| Formula | System | Functional | Remark | Shortest bond length P-In [Å] | Longest bond length P-In [Å] | Bond length P-C (to the adsorbate) [Å] |
|---|---|---|---|---|---|---|
| clean InP(110) | surface P atom (bonded to 3 In, and to C of the adsorbate; 0.3 Å below the adsorbate-free surface's top heavy atom) beside reacted InMe3 (split into C2H6In (on In and P) and CH3 (on P)), coverage 0.68 per nm² | r2SCAN+rVV10 | other products may be lower | 2.54 | 2.69 | 1.86 |